Formula & Case & Method & Remark & Transition level ε(-1/+1) measured down from the CBM [eV] \\
\hline
N on O's site in amorphous InGaZnO4 of low density (4.75 g/cm³) & at an O site originally bonded to Zn at 2.06 Å, In at 2.07 Å, In at 2.09 Å & HSE06 (relaxed in HSE06) & a learned potential made the glass; not checked against measurements, and a related check on crystals missed; the RPA puts such levels lower in energy; one site in one model & 0.89 \\